Compound	Space group	System	Functional	Remark	Result
beta-Ga2O3	C2/m	Hf on Ga's site, charge +1, on the Ga site with 6 O at 1.94 to 2.07 Å, atom: O with 2 Ga at 1.86 to 1.99 Å and 1 Hf at 2.01 Å, 2.0 Å from the defect	PBEsol ΔSCF on r2SCAN geometries	such values missed their lab check	O 1s XPS chemical shift vs. the equivalent site in the defect-free crystal 0.62 eV; O 1s BE shift referenced to the mean over O sites in the pristine host 0.40 eV
cristobalite-like GeSe2	I-42d	La on Ge's site, in the growth that favours it most, with chemical potentials relative to the elements of -5.53 eV for La and -0.32 eV for Ge	r2SCAN+rVV10 with HSE06 band edges	not converged with the cell's size; not checked against measurements	E_form at the VBM (q = +1) 2.28 eV; E_form at the VBM (q = -1) 3.62 eV; defect formation energy with EF halfway between the VBM and CBM 2.44 eV
F⁻-induced scission of the Ge-H bond of GeH(GeH3)2-H (a Ge model cluster) in water	-	direct mechanism with no adduct intermediate, 6 additional explicit waters, etchant concentration 1 mol/L	r2SCAN-D4/SMD//B3LYP-D4	this method missed its lab check; ωB97M-V's barriers for Ge and SiGe are far above those from measured etch rates	Gibbs energy of activation at 25 °C taken as the largest increase from the reactants or any preceding minimum 144.3 kJ/mol; log10 of the pseudo-first-order Eyring rate constant per bond in s⁻¹ at 25 °C and 1 mol/L etchant -12.5
the gas-phase dissociative ionization e⁻ + Mo(CO)5(PMe3) → Mo(CO)5 + PMe3⁺ + 2 e⁻	-	-	PBE0-D3(BJ)//ωB97X-D3(BJ)	not checked against measurements	reaction threshold energy from thermochemistry at 0 K 9.65 eV